Computed values

Formula & Symmetry & System & Functional & Remark & Result \\
\hline
bare ZrN(100) following oxygen adsorption, 28.6 × 10¹⁴ cm⁻² O added & - & in-plane supercell area: 0.84 nm2 & r²SCAN+rVV10 & a rebuilt layer, which a real surface needn't reach; from a provisional projection; its electronic state is in doubt; the slab may be too thin & initial mean ICOHP of the Zr–N back bonds that survive modification, for surface Zr that ends up lifted and bonded to 5 added O -3.58 eV; mean ICOHP per surviving Zr–N back bond on the modified surface (lifted surface Zr bonded to 5 of the added O atoms) -5.34 eV \\
alpha-quartz SiO₂ & P3₂21, no. 154 & phosphorus incorporated on the silicon sublattice neighboring zirconium incorporated on the silicon sublattice (P_{Si}–Zr_{Si}), charge 0, spin 1/2, about C1 symmetry, nucleus: O with 1 Si at 1.63 Å, 1 P at 1.73 Å and 1 Zr at 2.76 Å, 1.73 Å from the atom with the most spin & HSE06 & this charge is never the stable one & ¹⁷O HFC principal value A_ii (lowest in magnitude) -123 MHz; ¹⁷O principal hyperfine coupling constant (middle by magnitude) -124 MHz; largest-magnitude principal value of the ¹⁷O hyperfine tensor -207 MHz; core correction A_1c to the ¹⁷O Fermi-contact hyperfine coupling 20.6 MHz \\
gas-phase oxidative addition Ru(chd)(CO)2 + PH3 → RuH(PH2)(chd)(CO)2 & - & chd: 1,3-cyclohexadiene & transition-state theory with Eckart tunneling on PW6B95-D3(BJ)//ωB97X-D3(BJ) & the same calculation in ωB97M-V missed its lab check on rates; overstated, as the saddle lies below the reactants; may be far slower at low pressure; the pair may be trapped as a complex & common logarithm of the high-pressure limiting rate coefficient in cm³ molecule⁻¹ s⁻¹ at 100 °C -9.5; common logarithm of the high-pressure limiting rate coefficient in cm³ molecule⁻¹ s⁻¹ at 200 °C -9.9; common logarithm of the high-pressure limiting rate coefficient in cm³ molecule⁻¹ s⁻¹ at 300 °C -10.5; common logarithm of the high-pressure limiting rate coefficient in cm³ molecule⁻¹ s⁻¹ at 400 °C -11.0 \\
a-GaZnO (Ga:Zn = 1:5) & - & Zn atom (bonded to 4 O; 3.31 Å from the defect) at an O vacancy holding one H (charge -1; as H on metal; the missing O was bonded to 1 Ga and 3 Zn; nearest metals Ga at 1.7 Å, Zn at 1.8 Å, Zn at 2.3 Å, Zn at 2.6 Å and Zn at 3.1 Å) & r2SCAN & not checked against measurements; a learned potential made the glass; it may ionize in a larger cell; metals trap two of the electrons, and in HSE06 such forms are almost never as stable as charge +1; without the cell's charged background, about 0.2 eV higher per unit of positive charge; with the core hole its sign may differ & initial-state ΔBE(Zn 1s) vs. the Zn mean in the defect-free film 0.27 eV; defect-induced initial-state shift in the Zn 1s binding energy of the same atom -0.04 eV \\
reactant complex for gas-phase abstraction from Nb(CH₃O)₅ by CH₃ to give Nb(CH₃O)₄(HCHO) and CH₄ & - & multiplicity: doublet & PW6B95-D3(BJ)//ωB97X-D3(BJ) & not checked against measurements & ΔH_298 with respect to the isolated reactants -8.4 kJ/mol \\
V_O near the a-SiO₂/β-Ga₂O₃(2̄01) interface & - & layer: amorphous SiO₂, distance from interface 1: 3.0 Å, bonded atoms: 2 Si & HSE06 & one site in one model; one charge is only metastable; not converged with the cell's size; this method missed its lab check; includes rebonding & mass-weighted structural difference between the equilibrium geometries in charge states +2 and +1 18.5 amu^½ Å \\
RuOF₄ + SiH₂Cl₂ → RuOClF₃ + SiH₂ClF TS (ligand exchange, gas phase) & - & singlet channel, step 2 out of 2 & ωB97X-D3(BJ) & - & scissile Ru–F bond distance 2.13 Å; MBO(Ru–F) for the bond broken during the reaction 0.36; scissile Si–Cl bond distance 2.31 Å; MBO(Si–Cl) for the bond broken during the reaction 0.60; r(Ru–Cl) for the bond made in the reaction 2.35 Å; Ru–Cl Mayer BO (bond made in the reaction) 0.75 \\
amorphous Ta₂O₅ with 4.7 OH groups/nm² & - & Ta atom (in C8H20N2OTa; bonded to 2 N and O, and to O of the surface) of the adsorbed product of the step O-Ta(NtBu)(NEt2)2* + H2O → O-Ta(NtBu)(NEt2)(OH)* + HNEt2 (earlier: Ta(NtBu)(NEt2)3 binds at O-H and loses NEt2 as HNEt2), areal coverage of 0.79 per square nanometer & r²SCAN ΔSCF on r²SCAN+rVV10 geometries & not checked against measurements; one small patch, and a learned potential made the glass; the surface is metastable, as it has a lower form; the product may have lower forms; less sure for a transition metal in a compound & core-level Ta 4f7/2 binding-energy shift (relative to Ta bonded to 4 N in gaseous Ta(NtBu)(NEt2)3) 0.71 eV; initial-state part of the Ta 4f7/2 shift (relative to Ta bonded to 4 N in gaseous Ta(NtBu)(NEt2)3) 1.22 eV; final-state (screening) part of the Ta 4f7/2 shift (relative to Ta bonded to 4 N in gaseous Ta(NtBu)(NEt2)3) -0.51 eV \\